Calculated properties

r2SCAN+rVV10 predicts that the band of the O-H stretch of hydrogen-bonded OH bonded to Si (one mode per cell) at the reacting site after the step O-SiMe3* + AlMe2(OiPr) → O-AlMe(OiPr)* + SiMe4 (earlier: SiMe3(NMe2) binds at O-H and loses NMe2 as HNMe2) on (101)-oriented alpha-cristobalite SiO2 with 4.9 Q3 Si-OH surface sites per nm² (1.6 nm² per periodic cell) (remark: such values missed their lab check in r2SCAN+rVV10; the product may have lower forms; rough for a hydrogen-bonded group) has an anharmonic wavenumber ν̃_anh (Morse approximation) of 2530 1/cm.